First-principles data

Compound, Symmetry, System, Theory, Remark, Formation energy [eV]
Cu₂Pd₅Sb, "C2/m, No. 12", "neutral Sb vacancy, 32-atom cell, chemical potentials of the pure elements", r2SCAN+SOC, doubtful: it includes the strain energy of another functional's geometry, 2.7
Al₃In₃B₂N₈, "Cmm2, No. 35", "neutral Al vacancy (site 2 of 2), 32-atom cell, chemical potentials of the pure elements", OFR2, doubtful: it includes the strain energy of another functional's geometry, 7.3
In2AlP3, C2221, "neutral P vacancy (next to 2 Al and 2 In), 24-atom cell, from the pure elements", PBEsol, -, 3.1
WNb₃HfC₅, "R3m, No. 160", "neutral Hf-on-Nb antisite defect (site 1 of 3), 40-atom cell, chemical potentials of the pure elements", r2SCAN+SOC, -, -1.2
CuPd₅Se₈, "I-4m2, No. 119", "neutral Pd vacancy (6-fold site), 28-atom cell, chemical potentials of the pure elements", BEEF-vdW, doubtful: it includes the strain energy of another functional's geometry, 1.4
GaZn₂Ir₂, "P4/mbm, No. 127", "neutral Zn vacancy, 30-atom cell, chemical potentials of the pure elements", HSE06, doubtful: it includes the strain energy of another functional's geometry, 1.8
Ni₄Ca₃Si₄, "I-43m, No. 217", "neutral Ni-on-Si antisite defect, 33-atom cell, chemical potentials of the pure elements", HSE06, doubtful: it includes the strain energy of another functional's geometry, 1.8
YZr2Cu9, R-3m, "neutral Cu vacancy (site 3 of 3), 36-atom cell, from the pure elements", HSE06, doubtful: it includes the strain energy of another functional's geometry, 1.3
In7AlP8, Fmm2, "neutral P-on-In antisite (site 1 of 3), 32-atom cell, from the pure elements", r2SCAN+rVV10, -, 2.7
La8RhGe5, I-4, "neutral N interstitial, 28-atom cell, from the pure elements", BLYP, doubtful: it includes the strain energy of another functional's geometry, -1.7
Sn₅GeSe₆, "C2/m, No. 12", "neutral Sn-on-Se antisite defect (site 2 of 2), 36-atom cell, chemical potentials of the pure elements", PET-OMat-S (machine-learned potential), -, 1.5
Zn₃Cu₄Mg, "P4/mmm, No. 123", "neutral Zn vacancy (site 2 of 3), 32-atom cell, chemical potentials of the pure elements", PBEsol, -, 1.7
TiTa₅C₅Si, "Cm, No. 8", "neutral H interstitial, 36-atom cell, chemical potentials of the pure elements", HSE06, doubtful: it includes the strain energy of another functional's geometry, 0.4
Cu₃Ni₅, "R-3m, No. 166", "neutral Cu-on-Ni antisite defect (site 2 of 3), 32-atom host supercell, Ni-rich regime", r2SCAN, -, -0.2
Al₈Cr₄Lu, "I4/mmm, No. 139", "neutral Cr vacancy, 26-atom cell, chemical potentials of the pure elements", PBEsol, doubtful, 1.4
ScYLa₂, "Cm, No. 8", "neutral Y vacancy, 36-atom cell, chemical potentials of the pure elements", PET-MAD-S 1.6 (machine-learned potential), -, 1.5
Co₄WTi, "P-6m2, No. 187", "neutral Co vacancy (site 2 of 3), 36-atom cell, chemical potentials of the pure elements", MACE-MPA-0 (machine-learned potential), -, 1.7
Zr₄Mg₃, "P6₃/m, No. 176", "neutral Zr vacancy (next to 3 Mg and 9 Zr), 28-atom host supercell, Zr-rich regime", HSE06, doubtful: it includes the strain energy of another functional's geometry, 2.7
Ni₃TiSi₄, "Pm, No. 6", "neutral interstitial Ti, 32-atom cell, chemical potentials of the pure elements", PBEsol, doubtful: a label or description may not fit the structure that was computed, -0.7
Ca4Bi6O13, Amm2, "neutral O vacancy (site 1 of 5), 46-atom cell, from the pure elements", r2SCAN, -, 2.2
V₅B₂C, "I4/mcm, No. 140", "neutral C-on-B antisite defect, 32-atom cell, chemical potentials of the pure elements", PBEsol, -, 0.1
Zn₄Hg₃S₇, "I-4m2, No. 119", "neutral Hg-on-Zn antisite defect (site 2 of 2), 28-atom cell, chemical potentials of the pure elements", HSE06, doubtful: it includes the strain energy of another functional's geometry, 1.5
Y₂H₂BrI₃, "P3m1, No. 156", "neutral Li interstitial, 32-atom cell, chemical potentials of the pure elements", r2SCAN-L, doubtful: it includes the strain energy of another functional's geometry, 0.6
Sn₂Si₄CGe₅, "R3, No. 146", "neutral O interstitial, 24-atom cell, chemical potentials of the pure elements", HSE06, doubtful: it includes the strain energy of another functional's geometry, -2.9